Simulation summary

compound; space group; system; theory; E_surf [J/m²]
BaPtI4; I4/mcm; (001) surface; r2SCAN; 0.10
intermetallic TaPtCu(001) slab; Ama2; -; r2SCAN; 2.46
chromium manganese iron hydride (Cr5Mn4FeH10); P4/m; (210) surface; r2SCAN; 1.56
beryllium cadmium tin arsenide (BeCdSn2As4); I-42m; (001) surface; r2SCAN+rVV10; 0.87